When an O atom (bonded to 4 In; 3.46 Å from the defect) at an O vacancy (charge +2; the missing O was bonded to 3 In; nearest metals In at 2.1 Å, In at 2.2 Å, In at 2.6 Å, In at 2.7 Å and Zn at 3.6 Å) in non-crystalline In–Ga–Zn oxide with [In]:[Ga]:[Zn] = 3:1:2 is calculated with HSE06 on r2SCAN geometries (remark: such values missed their lab check; a learned potential made the glass), the oxygen-17 quadrupolar coupling C_Q is 4.24 MHz.
We ran r2SCAN on an O atom (bonded to 2 Ga and 1 Zn; 3.34 Å from the defect) at an O vacancy (charge +2; the missing O was bonded to 2 Ga and 1 Zn; nearest metals Zn at 2.2 Å, Ga at 2.3 Å, Ga at 2.3 Å, Ga at 3.0 Å and Ga at 3.2 Å) in non-crystalline In–Ga–Zn oxide with [In]:[Ga]:[Zn] = 1:2:1 (remark: such values missed their lab check; a learned potential made the glass) and found that its oxygen-17 quadrupolar coupling C_Q is 4.59 MHz and its η<sub>Q</sub> is 0.60.
We ran HSE06 on r2SCAN geometries on an O atom (bonded to 1 In and 3 Zn; 2.87 Å from the defect) at interstitial H (charge -1; as a hydroxyl; nearest metals Zn at 2.7 Å, Ga at 2.7 Å, Zn at 2.7 Å, In at 2.8 Å and In at 3.0 Å) in non-crystalline In–Ga–Zn oxide with [In]:[Ga]:[Zn] = 4:2:3 (remark: such values missed their lab check; a learned potential made the glass; metals trap two of the electrons, and in HSE06 such forms are almost never as stable as charge +1; includes a lasting rearrangement of the glass) and found that its oxygen-17 quadrupolar coupling C_Q is 2.37 MHz.
We ran LAK on r2SCAN geometries on an O atom (bonded to 3 In and 1 Zn; to 2 In, 1 Ga and 1 Zn without the defect; 2.66 Å from the defect) at interstitial H (charge -1; as H on metal; nearest metals In at 1.8 Å, Zn at 1.9 Å, Zn at 1.9 Å, Zn at 2.3 Å and Ga at 3.2 Å) in non-crystalline In–Ga–Zn oxide with [In]:[Ga]:[Zn] = 2:1:1 (remark: such values missed their lab check; a learned potential made the glass; usually not the lowest form at this charge; the sign means little, as η is near 1) and found that its oxygen-17 quadrupolar coupling C_Q is -3.48 MHz.
We ran r2SCAN with semicore states on an O atom (bonded to 1 In and 3 Zn at 1.89 to 2.40 Å) in a-InGaZnO<sub>4</sub> at a low density of 5.24 g/cm³ (undefected host, quenched structure no. 3) (remark: such values missed their lab check; a learned potential made the glass) and found that its oxygen-17 quadrupolar coupling C_Q is 2.77 MHz.
We ran LAK on r2SCAN geometries on an O atom (bonded to 1 In and 3 Zn; 3.51 Å from the defect) at an O vacancy holding one H (charge -1; as H on metal; the missing O was bonded to 4 Zn; nearest metals Zn at 1.8 Å, Zn at 1.9 Å, Zn at 2.4 Å, Zn at 2.6 Å and Zn at 3.2 Å) in amorphous In-Zn mixed oxide with a molar In-to-Zn ratio of 1:5 (remark: such values missed their lab check; a learned potential made the glass; it may ionize in a larger cell; metals trap two of the electrons, and in HSE06 such forms are almost never as stable as charge +1) and found that its oxygen-17 quadrupolar coupling C_Q is 2.90 MHz.
We ran HSE06 on r2SCAN geometries on an O atom (bonded to 2 Ga and 1 Zn; 3.76 Å from the defect) at an O vacancy holding one H (charge -1; as H on metal; the missing O was bonded to 3 Ga; nearest metals Ga at 1.5 Å, Ga at 1.7 Å, Ga at 1.9 Å, Ga at 3.3 Å and Ga at 3.5 Å) in amorphous Ga-Zn mixed oxide with a molar Ga-to-Zn ratio of 5:1 (remark: such values missed their lab check; a learned potential made the glass; metals trap two of the electrons, and in HSE06 such forms are almost never as stable as charge +1) and found that its oxygen-17 quadrupolar coupling C_Q is 5.27 MHz.
We ran LAK on r2SCAN geometries on an O atom (bonded to 1 Ga and 2 Zn; to 2 Ga and 1 Zn without the defect; 2.83 Å from the defect) at interstitial H (charge -1; as H on metal; nearest metals Ga at 1.5 Å, Ga at 1.9 Å, Ga at 3.1 Å, Ga at 3.6 Å and In at 3.8 Å) in non-crystalline In–Ga–Zn oxide with [In]:[Ga]:[Zn] = 2:3:1 (remark: such values missed their lab check; a learned potential made the glass; usually not the lowest form at this charge; includes a lasting rearrangement of the glass; the sign means little, as η is near 1) and found that its oxygen-17 quadrupolar coupling C_Q is -4.03 MHz.
We ran LAK on r2SCAN geometries on an O atom (bonded to 4 In at 2.11 to 2.37 Å) (the higher in coupling of 2 such) in amorphous In2O3 (defect-free, quenched sample 1) (remark: such values missed their lab check; a learned potential made the glass) and found that its oxygen-17 quadrupolar coupling C_Q is 1.57 MHz.
We ran LAK on r2SCAN geometries on an O atom (bonded to 3 In; to 4 In without the defect; 2.39 Å from the defect) at an O vacancy holding one H (charge +1; as H on metal; the missing O was bonded to 3 In and 1 Zn; nearest metals In at 1.9 Å, In at 2.5 Å, In at 2.5 Å, Zn at 2.6 Å and In at 3.3 Å) in non-crystalline In–Ga–Zn oxide with [In]:[Ga]:[Zn] = 5:1:3 (remark: such values missed their lab check; a learned potential made the glass; includes a lasting rearrangement of the glass) and found that its oxygen-17 quadrupolar coupling C_Q is 4.17 MHz.
When an O atom (bonded to 1 In and 3 Ga at 1.88 to 2.34 Å) in amorphous In-Ga mixed oxide with a molar In-to-Ga ratio of 1:2 (undefected host, quenched structure no. 1) is calculated with HSE06 on r2SCAN geometries (remark: such values missed their lab check; a learned potential made the glass), the oxygen-17 quadrupolar coupling C_Q is -3.05 MHz.
When an O atom (bonded to 2 In and 1 Ga; 3.90 Å from the defect) at an O vacancy holding two H (charge +2; as one H on metal and a hydroxyl; the missing O was bonded to 1 In and 2 Ga; nearest metals In at 1.8 Å, Ga at 1.8 Å, Ga at 2.7 Å, Ga at 2.9 Å and Ga at 3.5 Å) in amorphous In-Ga mixed oxide with a molar In-to-Ga ratio of 3:1 is calculated with r2SCAN (remark: such values missed their lab check; a learned potential made the glass), the oxygen-17 quadrupolar coupling C_Q is 4.00 MHz and the η<sub>Q</sub> is 0.23.
We ran HSE06 on r2SCAN geometries on an O atom (bonded to 4 In at 1.99 to 2.24 Å) in non-crystalline In–Ga–Zn oxide with [In]:[Ga]:[Zn] = 5:1:6 (undefected host, quenched structure no. 3) (remark: such values missed their lab check; a learned potential made the glass) and found that its oxygen-17 quadrupolar coupling C_Q is -2.76 MHz.
We ran HSE06 on r2SCAN geometries on an O atom (bonded to 1 Ga and 2 Zn; 3.14 Å from the defect) at interstitial H (charge -1; as H on metal; nearest metals Zn at 1.7 Å, In at 1.8 Å, Zn at 2.6 Å, Ga at 3.2 Å and Zn at 3.2 Å) in amorphous In-Ga-Zn oxide (In:Ga:Zn = 1:1:4) (remark: such values missed their lab check; a learned potential made the glass; usually not the lowest form at this charge) and found that its oxygen-17 quadrupolar coupling C_Q is 3.86 MHz.
When an O atom (bonded to 4 Zn; 2.70 Å from the defect) at an O vacancy holding two H (charge 0; as two H on metals; the missing O was bonded to 4 Zn; nearest metals Zn at 1.7 Å, Zn at 1.8 Å, Zn at 2.8 Å, Zn at 2.9 Å and Zn at 3.7 Å) in amorphous Ga-Zn mixed oxide with a molar Ga-to-Zn ratio of 1:5 is calculated with HSE06 on r2SCAN geometries (remark: such values missed their lab check; a learned potential made the glass), the oxygen-17 quadrupolar coupling C_Q is 1.48 MHz.
We ran LAK on r2SCAN geometries on an O atom (bonded to 3 In and 1 Zn; 3.14 Å from the defect) at an O vacancy holding one H (charge +1; as H on metal; the missing O was bonded to 4 In; nearest metals In at 2.2 Å, In at 2.3 Å, In at 2.5 Å, In at 2.7 Å and Zn at 2.9 Å) in amorphous In-Zn mixed oxide with a molar In-to-Zn ratio of 5:1 (remark: such values missed their lab check; a learned potential made the glass) and found that its oxygen-17 quadrupolar coupling C_Q is 2.46 MHz.
We ran LAK on r2SCAN geometries on an O atom (bonded to 1 In, 1 Ga and 2 Zn; 3.85 Å from the defect) at interstitial H (charge -1; as a hydroxyl; nearest metals Zn at 2.4 Å, Zn at 2.4 Å, Zn at 2.6 Å, In at 2.9 Å and In at 3.0 Å) in non-crystalline In–Ga–Zn oxide with [In]:[Ga]:[Zn] = 2:1:2 (remark: such values missed their lab check; a learned potential made the glass; it may ionize in a larger cell; metals trap two of the electrons, and in HSE06 such forms are almost never as stable as charge +1; includes a lasting rearrangement of the glass; the sign means little, as η is near 1) and found that its oxygen-17 quadrupolar coupling C_Q is 1.51 MHz.
We ran r2SCAN on an O atom (bonded to 3 Ga; to 4 Ga without the defect; 3.75 Å from the defect) at an O vacancy holding two H (charge 0; as two H on metals; the missing O was bonded to 3 Ga; nearest metals Ga at 1.6 Å, Ga at 2.2 Å, Ga at 3.1 Å, Zn at 3.2 Å and Ga at 3.3 Å) in amorphous Ga-Zn mixed oxide with a molar Ga-to-Zn ratio of 2:1 (remark: such values missed their lab check; a learned potential made the glass) and found that its oxygen-17 quadrupolar coupling C_Q is 4.63 MHz and its η<sub>Q</sub> is 0.53.
When an O atom (bonded to 3 In; to 3 In and 1 Zn without the defect; 3.98 Å from the defect) at interstitial H (charge -1; as a hydroxyl; nearest metals Zn at 2.5 Å, In at 2.7 Å, Zn at 2.7 Å, In at 3.0 Å and Ga at 3.1 Å) in non-crystalline In–Ga–Zn oxide with [In]:[Ga]:[Zn] = 2:2:1 is calculated with HSE06 on r2SCAN geometries (remark: such values missed their lab check; a learned potential made the glass; metals trap two of the electrons, and in HSE06 such forms are almost never as stable as charge +1), the oxygen-17 quadrupolar coupling C_Q is 4.57 MHz.
We ran HSE06 on r2SCAN geometries on an O atom (bonded to 4 In; 3.41 Å from the defect) at interstitial H (charge -1; as H on metal; nearest metals In at 1.9 Å, In at 2.1 Å, In at 3.6 Å, In at 3.7 Å and In at 3.8 Å) in amorphous In-Zn mixed oxide with a molar In-to-Zn ratio of 2:1 (remark: such values missed their lab check; a learned potential made the glass; usually not the lowest form at this charge) and found that its oxygen-17 quadrupolar coupling C_Q is 2.44 MHz.
When an O atom (bonded to 1 In and 3 Zn; 3.07 Å from the defect) at an O vacancy (charge 0; the missing O was bonded to 1 In and 2 Ga; nearest metals Ga at 1.5 Å, Ga at 1.6 Å, In at 2.3 Å, Zn at 3.1 Å and Ga at 3.4 Å) in non-crystalline In–Ga–Zn oxide with [In]:[Ga]:[Zn] = 1:1:2 is calculated with r2SCAN (remark: such values missed their lab check; a learned potential made the glass), the oxygen-17 quadrupolar coupling C_Q is -2.17 MHz and the η<sub>Q</sub> is 0.40.
When an O atom (bonded to 2 Ga and 1 Zn at 1.84 to 2.02 Å) in non-crystalline In–Ga–Zn oxide with [In]:[Ga]:[Zn] = 1:3:6 (undefected host, quenched structure no. 3) is calculated with LAK on r2SCAN geometries (remark: such values missed their lab check; a learned potential made the glass), the oxygen-17 quadrupolar coupling C_Q is 5.01 MHz.
We ran r2SCAN on an O atom (bonded to 2 In and 1 Ga; 3.15 Å from the defect) at interstitial H (charge -1; as H on metal; nearest metals In at 1.9 Å, In at 1.9 Å, In at 2.8 Å, In at 3.0 Å and In at 3.3 Å) in amorphous In-Ga oxide (In:Ga = 2:1) (remark: such values missed their lab check; a learned potential made the glass; usually not the lowest form at this charge; includes a lasting rearrangement of the glass) and found that its oxygen-17 quadrupolar coupling C_Q is 5.12 MHz and its η<sub>Q</sub> is 0.77.
When an O atom (bonded to 2 In and 2 Zn at 1.97 to 2.17 Å) in amorphous In-Zn mixed oxide with a molar In-to-Zn ratio of 1:3 (undefected host, quenched structure no. 1) is calculated with r2SCAN with semicore states (remark: such values missed their lab check; a learned potential made the glass), the oxygen-17 quadrupolar coupling C_Q is -1.39 MHz.
We ran LAK on r2SCAN geometries on an O atom (bonded to 3 In and 1 Zn at 1.90 to 2.21 Å) in amorphous In-Zn mixed oxide with a molar In-to-Zn ratio of 1:1 (undefected host, quenched structure no. 4) (remark: such values missed their lab check; a learned potential made the glass) and found that its oxygen-17 quadrupolar coupling C_Q is -1.55 MHz.
We ran r2SCAN on an O atom (bonded to 3 Ga; 3.43 Å from the defect) at interstitial H (charge -1; as H on metal; nearest metals Zn at 1.6 Å, Ga at 1.8 Å, Ga at 2.7 Å, Ga at 3.4 Å and Ga at 3.4 Å) in amorphous In-Ga-Zn oxide (In:Ga:Zn = 1:4:1) (remark: such values missed their lab check; a learned potential made the glass; usually not the lowest form at this charge) and found that its oxygen-17 quadrupolar coupling C_Q is 6.83 MHz and its η<sub>Q</sub> is 0.06.
When an O atom (bonded to 1 Ga and 2 Zn; 2.95 Å from the defect) at an O vacancy holding two H (charge +2; as one H on metal and a hydroxyl; the missing O was bonded to 2 Ga and 1 Zn; nearest metals Ga at 1.8 Å, Ga at 1.9 Å, Zn at 2.3 Å, Zn at 2.7 Å and Zn at 3.6 Å) in amorphous Ga-Zn mixed oxide with a molar Ga-to-Zn ratio of 1:2 is calculated with LAK on r2SCAN geometries (remark: such values missed their lab check; a learned potential made the glass; the sign means little, as η is near 1), the oxygen-17 quadrupolar coupling C_Q is 4.41 MHz.